Q: What does MACE-MPA-0 (machine-learned potential) give for Li2AgBiBr6 [R3] (+1% biaxial strain in the (0001) plane)?
A: The volume is 29.4 Å³ per atom.

Task: estimate the GFN1-xTB (tight binding) result for ordered InAs₀.₈Sb₀.₂ [I-4m2, #119] (+0.8% [001] uniaxial strain).
Answer: volume 29.4 Å³ per atom

Q: What does HSE06 give for K2NaRhH6 [P-3m1]?
A: The volume is 16.8 Å³ per atom.

Task: estimate the Stillinger-Weber (force field) result for ordered Cd₀.₄Zn₀.₆S₀.₂Se₀.₈ [R3m, #160] ((11-20)-plane biaxial strain: -4.5%).
Answer: volume 22.7 Å³ per atom

Q: What does SG4 give for AlCuBaSi₂ [I-4m2, #119] (+1.6% [001] uniaxial strain)?
A: The volume is 19.2 Å³ per atom.

Q: What does PBEsol give for CaZn2O3 [Immm]?
A: The volume is 11.4 Å³ per atom.

Q: What does HISS give for Hf6CNO [P312]?
A: The volume is 15.5 Å³ per atom.

Task: estimate the r2SCAN result for In₂ScYN₄ [R-3m, #166] (at p = 10 GPa).
Answer: volume 12.2 Å³ per atom

Q: What does LDA give for ordered Mg₀.₂Cd₀.₈Se [R3m, #160] ((0001)-plane biaxial strain: +2.4%)?
A: The volume is 27.9 Å³ per atom.

Task: estimate the PBEsol result for RhMo₃Ti₄ [Pmmm, #47].
Answer: volume 15.0 Å³ per atom

Q: What does r2SCAN give for FeSr₂O₃ [Immm, #71] (remark: doubtful)?
A: The volume is 15.0 Å³ per atom.

Q: What does SevenNet-0 (machine-learned potential) give for ordered Zn₀.₅Cd₀.₅O [P4/mmm, #123]?
A: The volume is 12.1 Å³ per atom.

Q: What does HSE06 give for PbGaNaO₄ [I-4, #82]?
A: The volume is 16.9 Å³ per atom.

Task: estimate the PBEsol result for MgZn5S2Te4 [P3m1] (at 6 GPa).
Answer: volume 23.3 Å³ per atom

Q: What does mBEEF give for Lu2InGaN4 [Amm2]?
A: The volume is 15.0 Å³ per atom.

Task: estimate the HSE06 result for MgCs₂I₂Cl₂ [I4/mmm, #139].
Answer: volume 38.0 Å³ per atom